1. Si(111) with a full layer of F, one on each top Si atom, etch step (*Si)3Si• + CF4(g) → (*Si)3SiF + CF3(g) (the dangling bond taking F from CF4), simulation cell with a 1.15 nm² cross-section parallel to the surface: rev-vdW-DF2//r2SCAN+rVV10 (remark: not checked against measurements) initial-state adsorption energy E_ads (negative values indicate binding) -0.13 eV, ΔE_rxn (separated reactants → separated products) -0.17 eV, ΔE_rxn (separated reactants → adsorbed products, before desorption) -0.30 eV, ΔE_des of the gaseous product 0.13 eV
2. gaseous SnCl3(NMe2), name: trichloro(dimethylamido)tin: PBE0-D3(BJ)//ωB97X-D3(BJ) (remark: not checked against measurements) vertical ionisation energy (VIE) 8.85 eV, adiabatic ionization energy (AIE) 8.13 eV, vertical electron affinity EA_v 0.66 eV, adiabatic EA 2.04 eV, first VDE of the corresponding monoanion 3.20 eV
3. aqueous equilibrium [CoF3(H2O)2]⁻ + F⁻ ⇌ [CoF4]²⁻ + 2 H2O: LC-ωPBE-D3(BJ)/SMD//B3LYP-D4 with no outer waters (remark: the same calculation in ωB97M-V/SMD missed its lab check; the method's mean absolute error on like measurements is 8.8 log units) log stability constant (log₁₀ K) at 25 °C 11.0
4. formation of the OH⁺ fragment ion via e⁻ + Li(OH) → Li + OH⁺ + 2e⁻ in the gas phase: PBE0-D3(BJ)//ωB97X-D3(BJ) (remark: not checked against measurements) 0 K thermochemical limit for the reaction 17.05 eV
5. Ti3B4 (Immm), r2SCAN structure, axes a < b < c: HSE06 + Boltzmann transport with a constant mean free path (remark: the same calculation in r2SCAN missed its lab check; so anisotropic that a polycrystal's value can lie far from the mean) Hall carrier concentration nH at 295 K (from the magnitude of the mean RH) 3.12 ×10²² cm⁻³, Hall mobility at 295 K normalized to a 1 nm mean free path 1.35 cm²/(V s)
6. RuO(CH3)F3(ads) → RuOF3(ads) + CH3(ads) on Ru(0001): RPBE//rev-vdW-DF2 (remark: further bonds break past the saddle) forward barrier Ea,fwd, referenced to the adsorbed reactant 0.55 eV
7. cleavage of the Y–O bond by H2O2 (O–O bond retained) in water for the YF2(H2O)-OY(OH)2(H2O) cluster model of Y2O3, 3 extra explicit H2O, [etchant] = 1 M, incoming ligand coordinates to the metal first: ωB97M-V/SMD//B3LYP-D4 (remark: this method missed its lab check; the metal has fewer neighbors than in many solids, so may react far more easily than its film; the metal may hold too few waters; ωB97M-V's barriers on metals are below measured ones; forms with a further bridge, which can be much lower, were left out) maximum Gibbs energy rise from the reactants or any minimum to a later transition state at 25 °C 43.2 kJ mol⁻¹, decadic logarithm of the Eyring–Polanyi rate per bond in s⁻¹ at 25 °C with etchant at 1 mol dm⁻³ 5.2
8. atomic Br adsorbed on Mo/Si-terminated tetragonal MoSi2(110): rev-vdW-DF2 adsorption zero-point energy difference, adsorbed minus free state 0.02 eV, net adsorbate charge (Bader partitioning of the electron density) -0.51 e, adsorption-induced work function change at a coverage of one adsorbate per 1.25 nm² 0.42 eV, wavenumber of the stiffest harmonic adsorbate mode 167 cm⁻¹
9. amorphous oxide with a metal composition of In:Ga:Zn = 1:3:6, Zn atom (bonded to 4 O; 3.77 Å from the defect) at an O vacancy holding one H (charge +1; as H on metal; the missing O was bonded to 2 Ga and 2 Zn; nearest metals Ga at 1.8 Å, Ga at 2.3 Å, Zn at 2.3 Å, Zn at 2.5 Å and Zn at 3.2 Å): LAK on r2SCAN geometries (remark: such values missed their lab check; a learned potential made the glass) ⁶⁷Zn quadrupolar coupling constant C_Q 22.9 MHz
10. F segregant at the Σ3 (112)[1-10] STGB in bcc W, solute concentration at the boundary of 1 atom/0.74 nm²: RPBE (remark: the same calculation in r2SCAN missed its lab check) solute binding energy at the most stable site relative to a substitutional site in bulk W, negative if bound -1.04 eV
11. aluminum-substituted HfO2 in the ferroelectric o-phase (Pca21) with a cation doping level of 6.25%, a compensating vacancy concentration of 1.56% of O sites and sequential dopant filling of adjacent (001) cation layers, stress-free Hf30Al2O63 cell, monodomain, 1 = long axis, 3 = polarization direction with fluorite as the nonpolar reference: r2SCAN+rVV10 (remark: not checked against measurements) elastic constant C44 85 GPa, elastic constant C55 79 GPa, elastic constant C66 126 GPa
12. isolated neutral O–K atom pair, lowest electronic state found, classical scattering, repulsive part of the potential, vs. center-of-mass energy: scalar-relativistic ωB97M-V (remark: not checked against measurements) momentum transfer cross-section σmt at a collision energy of 100 eV 2.07 Å², momentum transfer cross-section σmt at a collision energy of 300 eV 1.22 Å², momentum transfer cross-section σmt at a collision energy of 1000 eV 0.547 Å², momentum transfer cross-section σmt at a collision energy of 3000 eV 0.216 Å²
13. a-SiO2 (4.1 OH/nm²), etch step (*O)3SiF + CH2F2(g) → (*O)2SiF2 + *OCH2F (CH2F2 breaking the Si-O back bond), Si center, neighbors before reaction F (1.58 Å), O (1.60 Å), O (1.61 Å) and O (1.63 Å), scission of the 1.63 Å bond, 1.45 nm² cell: transition-state theory on HSE06-D3(BJ)//r2SCAN+rVV10 (remark: r2SCAN+rVV10 missed its lab check on barriers; a lower path may exist; one patch of a glass that a learned potential made; one site of one small amorphous model; the reference surface relaxed to a lower form; the surface is metastable, as it has a lower form) log10(r/s⁻¹) for barrier crossing per vacant site from the gas at 1 Torr and 25 °C -39.2, log10(r/s⁻¹) for barrier crossing per vacant site from the gas at 1 Torr and 250 °C -21.5, log10(r/s⁻¹) for barrier crossing per vacant site from the gas at 1 Torr and 600 °C -11.8, log10 of the rate constant in s⁻¹ for passage from the adsorbed state through the TS at 25 °C -34.1, log10 of the rate constant in s⁻¹ for passage from the adsorbed state through the TS at 250 °C -14.3, log10 of the rate constant in s⁻¹ for passage from the adsorbed state through the TS at 600 °C -3.7
14. SrPdIn (Pnma), r2SCAN-optimized geometry with lattice parameters b < a < c: r²SCAN resistivity–mean free path product for transport along a, constant-λ approximation 24.5 ×10⁻¹⁶ Ω m², ρλ along the b axis at constant λ 12.1 ×10⁻¹⁶ Ω m², ρλ along the c axis at constant λ 32.4 ×10⁻¹⁶ Ω m², resistivity times electron mean free path (same λ for all states, from the directional mean of the conductivity) 19.4 ×10⁻¹⁶ Ω m²
15. amorphous oxide with a metal composition of In:Ga:Zn = 1:4:1, O atom (bonded to 2 In and 1 Ga; 2.84 Å from the defect) at an O vacancy (charge +2; the missing O was bonded to 3 Ga; nearest metals Ga at 1.8 Å, Ga at 2.1 Å, Ga at 2.3 Å, In at 2.8 Å and Ga at 3.3 Å): r²SCAN (remark: not checked against measurements; a learned potential made the glass; includes a lasting rearrangement of the glass; without the cell's charged background, about 0.2 eV higher per unit of positive charge; with the core hole its sign may differ) initial-state O 1s core-level shift (CLS) from the mean O binding energy in the defect-free film -0.31 eV, initial-state ΔBE(O 1s) vs. the same atom without the defect 0.21 eV
16. bare CoSi2(111), ending in a Si-Co-Si trilayer, C atom (bonded to 3 H and C) of intact adsorbed EtOH, coverage 0.91 per nm²: RPBE ΔSCF on r2SCAN+rVV10 geometries (remark: not checked against measurements; the hole is probably overscreened in this small cell) core-level C 1s binding-energy shift (relative to C bonded to 3 H and C in gaseous EtOH, after adding the adsorbate-free surface's work function) -0.03 eV
17. Sc-for-W substitution in a freestanding 2H-phase WSe2 monolayer: r2SCAN+rVV10+SOC (remark: such values missed their lab check) double acceptor level (−/2−) above Ev 1.44 eV, double acceptor level (−/2−) below Ec -0.02 eV, ε(-1/-2) vs. vacuum -3.65 eV
18. amorphous InGaZnO4, Ga atom (neighbours O at 1.83, 1.87, 1.88 and 1.88 Å; nearest metal Ga at 2.92 Å; 4.43 Å from the defect) at an O vacancy (charge +1; the missing O was bonded to 2 In and 1 Zn; nearest metals In at 1.9 Å, In at 1.9 Å, Zn at 2.9 Å, Zn at 3.4 Å and Ga at 3.6 Å): LAK on r2SCAN geometries (remark: a learned potential made the glass; this form is never the stable one in HSE06) l = 0 component of the spin population in the atom's PAW augmentation sphere 0.001 electrons, p component of the local spin magnetization in the PAW sphere 0.002 electrons, d-projected spin population within the atomic PAW sphere 0.002 electrons
19. C-for-N substitution at the (10-10) 180° domain wall of wurtzite-structure AlN, IDB* boundary (zigzag), defect carrying charge -1, sheet density of one defect per 185 Å², wall translated with a flat profile: LDA on r2SCAN+rVV10 geometries (remark: not checked against measurements; uncorrected for its images' field, which can attract the wall) energy barrier for the domain wall to step through the defect in the easier direction 5.454 eV, activation energy for the domain wall to step through the defect (harder direction) 5.529 eV, overall barrier to wall passage through the defect, lower-barrier direction 5.822 eV, ΔE_barrier for the DW to pass the defect, overall, harder direction 5.841 eV
20. amorphous Si3N4 with 4.3 NH2 and 4.3 NH per nm², C atom (bonded to 3 H and O; one of 4 alike) of intact adsorbed Hf(OMe)4, coverage 0.86 per nm²: PBEsol ΔSCF on r2SCAN+rVV10 geometries (remark: not checked against measurements; one small patch, and a learned potential made the glass; the surface is metastable, as it has a lower form) C 1s binding energy shift relative to C bonded to 3 H and O in gas-phase Hf(OMe)4 -1.49 eV
21. CuInP2S6-type monolayer of CuInP2S6 at the transition state of uniform reversal with its dipole opposite to the polar form's, the polar form is taken with its dipole pointing up, in an applied vertical field D/ε0, positive upward, atoms held fixed: DFT-LDA (remark: not checked against measurements) energy relative to its polar form at 2 V/nm 228.39 meV per 10-atom cell
22. monoclinic (P21/c) Hf0.5Zr0.5O2 with La on 6.25% of the cation sites, Ti on 3.12% of the cation sites and compensating vacancies on 1.56% of the O sites, stress-free, one quasi-random Zr15Hf14La2TiO63 cell: r2SCAN+rVV10 density (ρ) 7.661 g/cc, ω_eff of the polar phonons 332 cm⁻¹
23. amorphous oxide with a metal composition of In:Ga:Zn = 5:1:6, In atom (neighbours O at 2.09, 2.13, 2.19, 2.29, 2.45 and 2.54 Å; nearest metal Zn at 2.98 Å; 5.24 Å from the defect) at an O vacancy (charge +1; the missing O was bonded to 1 In and 3 Zn; nearest metals In at 2.0 Å, Zn at 2.4 Å, Zn at 2.5 Å, Zn at 2.7 Å and Zn at 3.7 Å): LAK on r2SCAN geometries (remark: not checked against measurements; a learned potential made the glass; the isotropic part lacks core polarization; this form is never the stable one in HSE06) isotropic hyperfine interaction with the indium-115 nucleus 35.3 MHz, smallest-magnitude principal value of the ¹¹⁵In hyperfine tensor 33.5 MHz, intermediate-magnitude principal value of the ¹¹⁵In hyperfine tensor 33.6 MHz, ¹¹⁵In hyperfine interaction along the principal axis of strongest coupling 38.9 MHz
24. monoclinic hafnium(IV) oxide, substitutional zirconium on the hafnium site, charge -1, spin 1/2, about C1 symmetry, nucleus: Zr with 7 O at 2.11 to 2.30 Å, part of the defect and with the most spin: DD-PBE0 on HSE06 geometries Voronoi atomic spin population ρ 0.430 electrons
25. 7.4 HCl per nm² adsorbed on hydroxylated wurtzite ZnO(0001) with 5.6 bridging OH per nm², simulation cell with a 1.08 nm² cross-section parallel to the surface: r2SCAN+rVV10 (remark: a rebuilt layer, which a real surface needn't reach; from a provisional projection; the polar slab has an unscreened field) ⟨ICOHP⟩ of intact Zn–O back bonds, before modification, surface Zn sites taking up 1 added Cl -1.85 eV, back-bond strength as mean ICOHP after modification, intact Zn–O bonds of surface Zn bonded to 1 added Cl -1.71 eV
26. gas-phase dissociative electron attachment e⁻ + SiH2(OSiMe3) → SiH(OSiMe3) + H⁻: B2GP-PLYP-D3(BJ)//ωB97X-D3(BJ) (remark: not checked against measurements) 0 K thermochemical limit for the reaction 1.92 eV
27. gaseous AlMe(NiPr2), name: (diisopropylamido)(methyl)aluminium: ωB97M-V without VV10//ωB97X-D3(BJ) (remark: not checked against measurements) α_iso (static, electronic) 20.2 Å3
28. the gas-phase dissociation BH2(OH) → BH2 + OH: r2SCAN-D4//ωB97X-D3(BJ) (remark: not checked against measurements) 0 K bond dissociation energy 6.26 eV
29. polar orthorhombic (Pca21) HfO2 with Ce on 6.25% of the cation sites, (001) film at 0% biaxial strain, one quasi-random Hf30Ce2O64 cell, uniform polarization reversal with the polar and spacer layers swapping roles: r²SCAN (remark: the same calculation in r2SCAN+rVV10 missed its lab check; real films switch at far lower fields) forward-switching intrinsic Ec, from the steepest gradient of the energy–polarization path 16.6 MV/cm, intrinsic Ec from the steepest slope of the path (backward) 16.6 MV/cm
30. coincidence interface of tetragonal MoSi2(110) with N-terminated wurtzite AlN(000-1), commensurate 4:9 interface supercell, rotated 0.1°, AlN strained -2.8%/-3.1%: r2SCAN+rVV10 (remark: not checked against measurements; an idealized interface; a lower structure may exist) cleavage energy within the MoSi2, with the interfacial MoSi2 layer remaining attached 3.75 J/m2
31. surface reaction SiI2N(CH3)2(a) → SiIN(CH3)2(a) + I(a) on the Si termination of TiSi(210) (unit cell axes b < c < a): rev-vdW-DF2 Si–I distance in the transition state, breaking bond 3.37 angstrom, imaginary frequency of the transition state (magnitude, rigid slab) 19 cm⁻¹, net adsorbate charge at the transition state from Bader analysis -0.72 e, ΔZPE‡ (forward) -0.01 eV
32. thiophene adsorbed on bare θ-TaN(0001), ending in Ta, coverage 1.12 per nm², intact: rev-vdW-DF2 (remark: the surface is metastable, as it has a lower form; at best metastable, as a reacted form is lower in r2SCAN+rVV10) shortest C-Ta bond length between adsorbate and surface 2.15 angstrom